H⁻ formation from gaseous BH3(NH3) by electron-induced ion-pair dissociation, leaving BH2(NH3)⁺ was studied in ωB97M-V//ωB97X-D3(BJ) (remark: not checked against measurements), where its thermochemical threshold energy at 0 K equals 9.15 eV.
the gas-phase DI channel e⁻ + AlHFCl → 2e⁻ + AlFCl⁺ + H was studied in PBE0-D3(BJ)//ωB97X-D3(BJ) (remark: not checked against measurements), where its thermochemical threshold energy at 0 K equals 11.72 eV.